Crystal  Symmetry  System  Functional  Remark  Result
cleavage of the Hf–O bond by H₂SO₄ in water for the Hf(OH)₃-OHf(OH)₃ cluster model of HfO₂  -  3 additional explicit water molecules, 1 M preassociated etchant, incoming ligand binds to the metal first  r2SCAN-D4/SMD//B3LYP-D4  this method missed its lab check; in ωB97M-V/SMD it lies below a neighboring minimum, so is no barrier from that side; includes the metal's uptake of water; the metal may hold too few waters; forms with a further bridge, which can be much lower, were left out  Gibbs free energy of the second transition state (H transfer) relative to the separated reactants at 25 °C -134.7 kJ/mol
surface-fluorinated monoclinic HfO₂(1̄11) (F coverage: 18.3 atoms/nm²)  -  reaction Hf* + F* + CF3COOH(g) → Hf(CF3COO)* + HF(g) at a top Hf atom (originally bonded to already come out onto the surface, 6.3 Å from its site, and has 6 F), restructured surface, 1.31 nm² supercell  rev-vdW-DF2//r2SCAN+rVV10  not checked against measurements; the surface has many rebuilt forms, and lower ones may exist; the surface is metastable, as it has a lower form  reaction energy for uptake of the ligand 0.20 eV
Zn_3/AlN(101̄0) (clean surface)  -  most stable structure located, not reacted with the substrate  PBEsol  the same calculation in r2SCAN+rVV10 missed its lab check; the flat form isn't level  energy gain per atom on clustering of isolated adatoms (positive if clustering is favourable) 0.05 eV; ΔE for detaching one adatom to infinite separation on the surface 0.16 eV; energy per atom relative to the bulk metal 0.56 eV; average binding energy per atom of the supported cluster, free-atom reference (positive = bound) 1.02 eV
three-step thermal Mo ALD on Mo(110) (cyclopentadienylmolybdenum tricarbonyl hydride, then O₂, then NH₃)  -  doses: 10 Pa for 2 s then 100 Pa for 10 s then 100 Pa for 10 s, with 5 s purges  a mean-field microkinetic model on r2SCAN+rVV10//rev-vdW-DF2 (worse than guessing on published processes)  this model missed its lab check; the model has no sink for the precursor's carbon, so any that stays limits growth; saturation is unsure, as dense layers rebuild the surface; no growth of Mo, with solid MoO2 favoured; that may be false, as this functional puts deposition too far uphill  net Mo GPC at 100 °C 0.00 atoms/nm²; net Mo GPC at 200 °C 0.00 atoms/nm²
clean (111) surface of copper  -  reaction [C2H5O]* + Hf(OtBu)4 → OtBu* + [C2H5O]Hf(OtBu)3 (Hf(OtBu)4 = tetrakis(tert-butoxo)hafnium) at a full inhibitor layer of ethanol (bound by EtOH → C2H5O* + ½ H2; 4.7 per nm²), less one molecule per cell,, surface cell area 1.48 nm², p = 10 Pa  transition-state theory on r2SCAN+rVV10  not checked against measurements; from a constrained structure, not a true saddle; with estimated vibrations  Arrhenius activation energy of the reaction from the adsorbed state at 250 °C 1.25 eV; log10 of the pre-exponential factor for the reaction from the adsorbed state in s⁻¹ at 250 °C 12.7; log10 of the first-order rate constant for reaction of the adsorbed species, in s⁻¹, at 250 °C 0.6; log10 kr (reverse reaction, kr in s⁻¹) at 250 °C -0.9; base-10 logarithm of the reactive sticking coefficient, 250 °C -11.9
gaseous Bi(OSiMe3)3  -  -  PBE0-D3(BJ)  -  permanent electric dipole moment 1.99 D; orbital energy of the HOMO -7.54 eV; calculated HOMO–LUMO gap 6.74 eV; E_ZPVE 905.7 kJ/mol; S⦵(298 K) 767 J/(mol K); calculated harmonic wavenumber of the strongest IR absorption band 900 cm⁻¹
SrTiO₃ in non-crystalline form  -  reaction Ti-O + H2O → Ti-OH + H-O of one molecule with one Ti-O bond, at one 1.96 Å bond picked for a low product, with the attacked Ti bonded to 5 O, and the leaving O to 2 Ti and 1 Sr at angles of 103° and 121° to the bond, in the product  r2SCAN+rVV10  a learned potential made the glass; other bonds change too; the attacked bond doesn't fully break  Bader charge on Ti at the site of attack 2.27 e; net atomic charge of the leaving O from Bader analysis -1.37 e; Bader effective charge of the O atom originating from the molecule -1.32 e; QTAIM charge of the transferred H atom 0.66 e
free pair of neutral copper and gallium atoms  -  collision: head-on, energy: CM frame, electronic state: lowest found  scalar-relativistic LDA  not checked against measurements  r_min at 1000 eV 0.553 Å; r_min at 3000 eV 0.3889 Å
Si₃₀C₁₀O₅₅H₃₀ supercell representing OSG (SiCOH) with 1 terminal methyl per 3 Si  -  reaction Si-CH3 + HF → Si-F + CH4 of one molecule with one Si-CH3 bond, transition state for one representative 1.83 Å Si–C bond, attacked Si coordinated by 3 O and 1 C, leaving C by 3 H and 1 Si at 110°, 110° and 112° to that bond  r2SCAN+rVV10  the glass is a bond-switching model  Bader charge on Si at the site of attack 3.22 e; net atomic charge of the leaving C from Bader analysis -0.74 e; Bader effective charge of the F atom originating from the molecule -0.79 e; QTAIM charge of the transferred H atom 0.47 e
amorphous TiO₂ with 4.1 OH per 100 Å² of surface  -  reaction O-[C6H11]* + MoCl5 → O-MoCl4* + [C6H11]Cl at a full inhibitor layer of 3-hexyne (bound by hexyne + H* → C6H11*; 2.7 per nm²), supercell area of 1.46 nm²  r2SCAN+rVV10  not checked against measurements; an unconfirmed saddle; one patch of a glass that a learned potential made  ETS − E(separated reactants) 0.30 eV; activation barrier from the adsorbed state 1.29 eV
amorphous Si₃N₄ with 4.3×10¹⁴ cm⁻² NH₂ and 4.3×10¹⁴ cm⁻² NH  -  reaction N-H* + Ru(EtCp)(dmpd) → N-Ru(EtCp)* + Hdmpd (Ru(EtCp)(dmpd) = (2,4-dimethylpentadienyl)(ethylcyclopentadienyl)ruthenium), supercell area of 1.16 nm²  ωB97M-V//r2SCAN+rVV10  not checked against measurements; its edge-sharing tetrahedra may be unusually reactive; one patch of a glass that a learned potential made; the slab has a lower form  reaction energy to the adsorbed products, relative to the separated reactants -0.25 eV; reaction energy between isolated reactants and isolated products 1.54 eV; ΔE_des (gaseous product) 1.79 eV
beta-gallium(III) oxide  No. 12  Zr-on-Ga substitution (ZrGa), 1×10²⁰ defects per cm³ on octahedral gallium sites, each of charge +1, ignoring scattering by free electrons and holes, mean over crystal directions  PBEsol (partly with r2SCAN force constants) + T-matrix and Boltzmann transport  the same calculation in r2SCAN missed its lab check on dopants that give free carriers; the defect's scattering is probably a little low; probably a little high, from the phonon mesh  loss of lattice thermal conductivity (LTC) at 300 K 14 %; increase in inverse thermal conductivity at 300 K 9.9 m K/kW
dissociation of SiCl₃(NH₂) into SiCl₂(NH₂) and Cl in the gas phase  -  -  CCSD(T)//ωB97X-D3(BJ)  not checked against measurements  dissociation energy at 0 K 4.77 eV
(0001)-oriented crystalline SiO₂ (α-quartz) with 9.7 geminal surface hydroxyls per nm²  -  O atom (bonded to Mo) of intact adsorbed MoOCl4, θ = 0.70 nm⁻²  r2SCAN ΔSCF on r2SCAN+rVV10 geometries  its lab check passed, but had no case like this  O 1s BE shift from the substrate line (initial-state part only) 1.86 eV
an isolated pair of neutral Sr and Y atoms  -  lowest electronic state found, relative to the separate atoms  scalar-relativistic CCSD(T)  not checked against measurements  pair potential V(r) at r = 0.3 Å 9327.8 eV; pair potential V(r) at r = 0.35 Å 6219.8 eV; pair potential V(r) at r = 0.6 Å 1245.8 eV; pair potential V(r) at r = 0.7 Å 742.5 eV; pair potential V(r) at r = 0.8 Å 473.7 eV; pair potential V(r) at r = 0.9 Å 312.6 eV
the gas-phase reaction HfCl4(PH3) → HfCl4 + PH3  -  -  a collision-limit estimate on CCSD(T)//PBE0-D3(BJ)  not checked against measurements  log10 of an upper bound on the high-pressure rate constant in s⁻¹ at 200 °C 12.6